Simulation summary

compound  case  method  remark  result
amorphous indium zinc oxide with an atomic In:Zn ratio of 1:5  Zn atom (with a share of the trapped electrons; neighbours O at 1.90, 2.10 and 2.14 Å; nearest metal Zn at 2.44 Å; 2.01 Å from the defect) at an O vacancy (charge 0; the missing O was bonded to 1 In and 3 Zn; nearest metals Zn at 1.5 Å, Zn at 2.0 Å, Zn at 2.4 Å, In at 2.5 Å and Zn at 3.1 Å)  LAK on r2SCAN geometries  such values missed their lab check; a learned potential made the glass  ⁶⁷Zn quadrupolar coupling constant C_Q -22.6 MHz; η_Q 0.48
amorphous gallium zinc oxide with an atomic Ga:Zn ratio of 1:5  Zn atom (bonded to 4 O at 1.89 to 2.08 Å), defect-free, quenched sample 6  HSE06 on r2SCAN geometries  such values missed their lab check; a learned potential made the glass  ⁶⁷Zn quadrupolar coupling constant C_Q -27.6 MHz
amorphous gallium zinc oxide with an atomic Ga:Zn ratio of 1:2  Zn atom (bonded to 4 O; 3.94 Å from the defect) at interstitial H (charge -1; as H on metal; nearest metals Zn at 1.7 Å, Zn at 1.8 Å, Zn at 1.9 Å, Zn at 2.6 Å and Zn at 3.3 Å)  LAK on r2SCAN geometries  such values missed their lab check; a learned potential made the glass; usually not the lowest form at this charge  ⁶⁷Zn quadrupolar coupling constant C_Q 27.0 MHz
amorphous indium zinc oxide with an atomic In:Zn ratio of 1:1  Zn atom (bonded to 4 O; 3.28 Å from the defect) at an O vacancy with one H 4.1 Å away (charge -1; as H on metal; the missing O was bonded to 2 In and 2 Zn; the metals nearest to the vacant site are Zn at 1.6 Å, In at 1.8 Å, In at 2.5 Å, In at 3.1 Å and Zn at 3.3 Å)  LAK on r2SCAN geometries  such values missed their lab check; a learned potential made the glass; metals trap two of the electrons, and in HSE06 such forms are almost never as stable as charge +1  ⁶⁷Zn quadrupolar coupling constant C_Q 32.2 MHz
amorphous Ga-Zn oxide (Ga:Zn = 1:1)  Zn atom (bonded to 3 O; to 4 O without the defect; 1.62 Å from the defect) at an O vacancy (charge 0; the missing O was bonded to 1 Ga and 2 Zn; nearest metals Ga at 1.5 Å, Zn at 1.6 Å, Zn at 1.7 Å, Zn at 3.5 Å and Zn at 3.6 Å)  LAK on r2SCAN geometries  such values missed their lab check; a learned potential made the glass  ⁶⁷Zn quadrupolar coupling constant C_Q 16.2 MHz
a-In–Ga–Zn–O with cation ratio In:Ga:Zn = 2:1:3  Zn atom (bonded to 4 O; 3.65 Å from the defect) at interstitial H (charge -1; as H on metal; nearest metals Zn at 1.7 Å, Zn at 1.8 Å, Zn at 1.9 Å, Ga at 3.5 Å and In at 3.5 Å)  r2SCAN meta-GGA  such values missed their lab check; a learned potential made the glass; usually not the lowest form at this charge; includes a lasting rearrangement of the glass; the sign means little, as η is near 1  ⁶⁷Zn quadrupolar coupling constant C_Q -16.0 MHz; η_Q 0.99
a-In–Ga–Zn–O with cation ratio In:Ga:Zn = 1:1:4  Zn atom (bonded to 4 O at 1.95 to 1.96 Å), defect-free, quenched sample 5  r2SCAN meta-GGA  such values missed their lab check; a learned potential made the glass  ⁶⁷Zn quadrupolar coupling constant C_Q -12.4 MHz; η_Q 0.06
a-In–Ga–Zn–O with cation ratio In:Ga:Zn = 3:1:2  Zn atom (bonded to 4 O; 3.94 Å from the defect) at an O vacancy holding two H (charge 0; as two H on metals; the missing O was bonded to 2 In, 1 Ga and 1 Zn; nearest metals In at 2.0 Å, In at 2.2 Å, Ga at 2.3 Å, Zn at 2.8 Å and Ga at 3.3 Å)  LAK on r2SCAN geometries  such values missed their lab check; a learned potential made the glass; includes a lasting rearrangement of the glass  ⁶⁷Zn quadrupolar coupling constant C_Q 14.4 MHz
a-In–Ga–Zn–O with cation ratio In:Ga:Zn = 2:1:2  Zn atom (bonded to 4 O; 3.35 Å from the defect) at interstitial H (charge +1; as a hydroxyl; nearest metals In at 2.5 Å, In at 2.5 Å, In at 2.7 Å, Zn at 3.0 Å and In at 3.3 Å)  HSE06 on r2SCAN geometries  such values missed their lab check; a learned potential made the glass  ⁶⁷Zn quadrupolar coupling constant C_Q 18.3 MHz
amorphous In-Ga-Zn oxide (In:Ga:Zn = 1:3:6)  Zn atom (bonded to 4 O; 2.47 Å from the defect) at an O vacancy (charge +2; the missing O was bonded to 1 Ga and 2 Zn; nearest metals Zn at 1.8 Å, Ga at 2.4 Å, Zn at 2.5 Å, Zn at 2.7 Å and Ga at 2.8 Å)  HSE06 on r2SCAN geometries  such values missed their lab check; a learned potential made the glass; includes a lasting rearrangement of the glass  ⁶⁷Zn quadrupolar coupling constant C_Q -31.6 MHz
amorphous gallium zinc oxide with an atomic Ga:Zn ratio of 2:1  Zn atom (bonded to 4 O; 2.98 Å from the defect) at an O vacancy holding two H (charge +2; as one H on metal and a hydroxyl; the missing O was bonded to 2 Ga and 1 Zn; nearest metals Ga at 1.8 Å, Ga at 1.9 Å, Zn at 3.2 Å, Ga at 3.4 Å and Ga at 3.5 Å)  r2SCAN meta-GGA  such values missed their lab check; a learned potential made the glass  ⁶⁷Zn quadrupolar coupling constant C_Q 21.6 MHz; η_Q 0.83
amorphous indium zinc oxide with an atomic In:Zn ratio of 1:2  Zn atom (neighbours O at 2.02, 2.06, 2.08 and 2.31 Å; H at 1.65 Å; nearest metal Zn at 3.02 Å; 1.65 Å from the defect) at interstitial H (charge -1; as H on metal; nearest metals Zn at 1.7 Å, Zn at 1.8 Å, In at 2.9 Å, Zn at 3.0 Å and Zn at 3.2 Å)  HSE06 on r2SCAN geometries  such values missed their lab check; a learned potential made the glass; usually not the lowest form at this charge  ⁶⁷Zn quadrupolar coupling constant C_Q -11.1 MHz; η_Q 0.75